First-principles data

formula & space group & theory & DOS(E$_F$) [per eV per atom] \\
\hline
Sc5Co4Ni & P4/mmm & r2SCAN meta-GGA & 0.37 \\